Sb2SeS2 (R-3m) | r2SCAN+rVV10 | field gradient Vzz (S) -4.04 ×10²¹ V/m² | field gradient's asymmetry (S) 0.00 | quadrupole coupling size (S) 6.79 MHz | highest NQR line (S) 3.39 MHz
CsLiBi2Se4 (Cmcm) | r2SCAN+rVV10 | field gradient Vzz (Cs) -4.12 ×10²¹ V/m² | field gradient's asymmetry (Cs) 0.40 | quadrupole coupling size (Cs) 0.342 MHz | highest NQR line (Cs) 0.072 MHz | field gradient Vzz (Li) -0.095 ×10²¹ V/m² | field gradient's asymmetry (Li) 0.41
erbium copper antimonide ErCuSb2 (P4/nmm) | r²SCAN | field gradient Vzz (Cu) 0.12 ×10²¹ V/m² | field gradient's asymmetry (Cu) 0.00 | quadrupole coupling size (Cu) 0.623 MHz | highest NQR line (Cu) 0.312 MHz
K3NbO(AsO4)2 (Pnma) | r²SCAN | field gradient Vzz (Nb) 0.88 ×10²¹ V/m² | field gradient's asymmetry (Nb) 0.74 | quadrupole coupling size (Nb) 6.81 MHz | highest NQR line (Nb) 1.08 MHz
TiNb14Al intermetallic (P4/mmm) | r²SCAN | field gradient Vzz (Ti) -0.05 ×10²¹ V/m² | field gradient's asymmetry (Ti) 0.00 | quadrupole coupling size (Ti) 0.321 MHz | highest NQR line (Ti) 0.069 MHz | field gradient Vzz (Al) -0.12 ×10²¹ V/m² | field gradient's asymmetry (Al) 0.00
K2ScCrSe4 (P2/m) | r2SCAN+rVV10 | field gradient Vzz (Sc) 0.70 ×10²¹ V/m² | field gradient's asymmetry (Sc) 0.96 | quadrupole coupling size (Sc) 3.70 MHz | highest NQR line (Sc) 0.715 MHz | field gradient Vzz (Cr) 0.57 ×10²¹ V/m² | field gradient's asymmetry (Cr) 0.20
Ag4InGa2 intermetallic (Cmmm) | r²SCAN | field gradient Vzz (In) 16.2 ×10²¹ V/m² | field gradient's asymmetry (In) 0.06 | quadrupole coupling size (In) 302 MHz | highest NQR line (In) 50.3 MHz | field gradient Vzz (Ga) -7.51 ×10²¹ V/m² | field gradient's asymmetry (Ga) 0.42
LaMn2Ni3 intermetallic (P6/mmm) | r²SCAN | field gradient Vzz (La) 4.44 ×10²¹ V/m² | field gradient's asymmetry (La) 0.00 | quadrupole coupling size (La) 22.1 MHz | highest NQR line (La) 4.74 MHz | field gradient Vzz (Mn) -4.54 ×10²¹ V/m² | field gradient's asymmetry (Mn) 0.00
LaScNi2Ga2 (P-3m1) | r²SCAN | field gradient Vzz (Ga) 9.72 ×10²¹ V/m² | field gradient's asymmetry (Ga) 0.00 | quadrupole coupling size (Ga) 40.2 MHz | highest NQR line (Ga) 20.1 MHz
titanium copper indium nitride Ti4CuInN2 (P-6m2) | r²SCAN | field gradient Vzz (Cu) -6.74 ×10²¹ V/m² | field gradient's asymmetry (Cu) 0.00 | quadrupole coupling size (Cu) 35.8 MHz | highest NQR line (Cu) 17.9 MHz | field gradient Vzz (In) -20.9 ×10²¹ V/m² | field gradient's asymmetry (In) 0.00
C4H14CuK2N6O8 (P2_1/c) | r2SCAN+rVV10 | field gradient Vzz (K) -2.39 ×10²¹ V/m² | field gradient's asymmetry (K) 0.41 | quadrupole coupling size (K) 3.48 MHz | highest NQR line (K) 1.79 MHz | field gradient Vzz (Cu) -3.80 ×10²¹ V/m² | field gradient's asymmetry (Cu) 0.61
C16H16O14U (P-1) | r2SCAN+rVV10 | field gradient Vzz (U) 98.4 ×10²¹ V/m² | field gradient's asymmetry (U) 0.18
La4AsP2S (Imma) | r2SCAN+rVV10 | field gradient Vzz (As) 0.98 ×10²¹ V/m² | field gradient's asymmetry (As) 0.70 | quadrupole coupling size (As) 7.36 MHz | highest NQR line (As) 3.97 MHz | field gradient Vzz (S) 0.56 ×10²¹ V/m² | field gradient's asymmetry (S) 0.77
calcium silver indium fluoride CaAgInF6 (P4_2nm) | r²SCAN | field gradient Vzz (In) 3.76 ×10²¹ V/m² | field gradient's asymmetry (In) 0.49 | quadrupole coupling size (In) 70.2 MHz | highest NQR line (In) 11.5 MHz
La4GeSiN (Cmcm) | r²SCAN | field gradient Vzz (Ge) -5.42 ×10²¹ V/m² | field gradient's asymmetry (Ge) 0.27 | quadrupole coupling size (Ge) 25.7 MHz | highest NQR line (Ge) 4.26 MHz | field gradient Vzz (Si) -2.56 ×10²¹ V/m² | field gradient's asymmetry (Si) 0.26
radium strontium cobalt oxide RaSr2CoO5 (I4/mcm) | r2SCAN+U | field gradient Vzz (Co) -2.66 ×10²¹ V/m² | field gradient's asymmetry (Co) 0.00 | quadrupole coupling size (Co) 27.1 MHz | highest NQR line (Co) 5.80 MHz
FrGeAt3 (R3m) | r2SCAN+rVV10 | field gradient Vzz (Fr) 2.34 ×10²¹ V/m² | field gradient's asymmetry (Fr) 0.00 | field gradient Vzz (Ge) -1.20 ×10²¹ V/m² | field gradient's asymmetry (Ge) 0.00 | quadrupole coupling size (Ge) 5.68 MHz | highest NQR line (Ge) 0.947 MHz
SrSbO2Br (Cmcm) | r²SCAN | field gradient Vzz (Br) 0.65 ×10²¹ V/m² | field gradient's asymmetry (Br) 0.35 | quadrupole coupling size (Br) 4.87 MHz | highest NQR line (Br) 2.48 MHz
La2Cu7In3 (P2/m) | r²SCAN | field gradient Vzz (La) 3.32 ×10²¹ V/m² | field gradient's asymmetry (La) 0.51 | quadrupole coupling size (La) 16.5 MHz | highest NQR line (La) 3.44 MHz
La5Ru2Ga intermetallic (I4/mcm) | r²SCAN | field gradient Vzz (Ru) -3.51 ×10²¹ V/m² | field gradient's asymmetry (Ru) 0.20 | quadrupole coupling size (Ru) 39.0 MHz | highest NQR line (Ru) 11.6 MHz | field gradient Vzz (Ga) -3.07 ×10²¹ V/m² | field gradient's asymmetry (Ga) 0.00
C14H20N6O8S2Zn (P-1) | r2SCAN+rVV10 | field gradient Vzz (Zn) -4.75 ×10²¹ V/m² | field gradient's asymmetry (Zn) 0.53 | quadrupole coupling size (Zn) 14.0 MHz | highest NQR line (Zn) 4.00 MHz | field gradient Vzz (S) 21.5 ×10²¹ V/m² | field gradient's asymmetry (S) 0.32
rubidium cobalt selenide Rb2CoSe2 (Ibam) | r2SCAN+rVV10 | field gradient Vzz (Rb) -2.68 ×10²¹ V/m² | field gradient's asymmetry (Rb) 0.57 | quadrupole coupling size (Rb) 8.64 MHz | highest NQR line (Rb) 4.55 MHz | field gradient Vzz (Co) -1.58 ×10²¹ V/m² | field gradient's asymmetry (Co) 0.87
CsUPo2 (P63/mmc) | r2SCAN+rVV10 | field gradient Vzz (Cs) -8.25 ×10²¹ V/m² | field gradient's asymmetry (Cs) 0.00 | quadrupole coupling size (Cs) 0.685 MHz | highest NQR line (Cs) 0.147 MHz | field gradient Vzz (Po) 0.094 ×10²¹ V/m² | field gradient's asymmetry (Po) 0.00
TaSe2 (R-3m) | r2SCAN+rVV10 | field gradient Vzz (Ta) -17.6 ×10²¹ V/m² | field gradient's asymmetry (Ta) 0.00 | quadrupole coupling size (Ta) 1352 MHz | highest NQR line (Ta) 290 MHz | field gradient Vzz (Se) -1.96 ×10²¹ V/m² | field gradient's asymmetry (Se) 0.00